{"compound": "zinc-blende CdSe", "space_group": "F-43m", "system": "(110) surface, 6.4 Å film", "method": "DFT-HSE06", "calculated lowest direct bandgap [eV]": 2.420, "lab value": "bulk CdSe (zincblende, F-43m): band gap 1.7 eV (300 K)"}
{"compound": "Pb6S5Se(100) slab", "space_group": "C2/m, no. 12", "system": "d_slab = 12.8 Å", "method": "DFT-HSE06", "calculated lowest direct bandgap [eV]": 1.700}